Computed values

r2SCAN+rVV10 run on rhombohedral CrInTe₃ [R3c] finished: density = 6.43 g/cm³, energy above competing phases = 81 meV/atom, cohesive energy = 3.14 eV/atom, states at Fermi level = 0.06 per eV per atom
r2SCAN+D4 run on orthorhombic ClLuS [Pbcn] finished: density = 4.54 g/cm³
r2SCAN run on Sc4GeAs3 [Pm-3m] finished: density = 4.80 g/cm³, energy above competing phases = 72 meV/atom, cohesive energy = 4.92 eV/atom, states at Fermi level = 0.26 per eV per atom
r2SCAN+rVV10 run on tetragonal Ac₂InLa [P4/mmm] finished: density = 8.24 g/cm³, energy above competing phases = 46 meV/atom, cohesive energy = 3.94 eV/atom, states at Fermi level = 1.39 per eV per atom
r2SCAN run on tetragonal Al₄AuPd [P4/mmm] finished: density = 6.45 g/cm³, energy above competing phases = 12 meV/atom, cohesive energy = 4.21 eV/atom, states at Fermi level = 0.35 per eV per atom
r2SCAN+rVV10 run on PdGeS [P213] finished: density = 6.84 g/cm³, energy above competing phases = 23 meV/atom, cohesive energy = 4.35 eV/atom
r2SCAN+rVV10 run on orthorhombic SnCl₂F₂ (tin dichloride difluoride) [Cmce] finished: density = 3.37 g/cm³, cohesive energy = 3.54 eV/atom
r2SCAN+rVV10 run on rhombohedral MgGa₂Se₄ (magnesium gallium selenide) [R-3m] finished: density = 4.74 g/cm³, energy above competing phases = 11 meV/atom, cohesive energy = 3.58 eV/atom
r2SCAN run on triclinic Ag₂F₁₂ScY [P-1] finished: density = 4.20 g/cm³, energy above competing phases = 36 meV/atom, cohesive energy = 4.26 eV/atom
r2SCAN run on Zn2GaO2(BO3) [Pbam] finished: density = 5.64 g/cm³, energy above competing phases = 35 meV/atom, cohesive energy = 4.94 eV/atom
r2SCAN+rVV10 run on GeSiAs2 [P63/mmc] finished: density = 4.46 g/cm³, energy above competing phases = 22 meV/atom, cohesive energy = 3.81 eV/atom
r2SCAN run on cubic Rh₄Sn₄Sr₃ [I-43m] finished: density = 7.15 g/cm³, energy above competing phases = -28 meV/atom, cohesive energy = 4.36 eV/atom, states at Fermi level = 0.45 per eV per atom
r2SCAN run on orthorhombic B₄BeCo₂Fe₂ [Immm] finished: density = 6.38 g/cm³, cohesive energy = 5.47 eV/atom, states at Fermi level = 0.287 per eV per atom
r2SCAN run on CaAgSn [Pnma] finished: density = 6.00 g/cm³, energy above competing phases = 24 meV/atom, cohesive energy = 3.28 eV/atom, states at Fermi level = 0.42 per eV per atom
PBEsol run on antifluorite Be2B [Fm-3m] finished: density = 2.03 g/cm³, states at Fermi level = 0.25 per eV per atom; vs experimental value: density 1.89 g/cm³ (cubic)
r2SCAN run on tetragonal Hg₂LiNaSb₂ [P-4m2] finished: density = 7.06 g/cm³, energy above competing phases = 50 meV/atom, cohesive energy = 1.74 eV/atom, states at Fermi level = 0.02 per eV per atom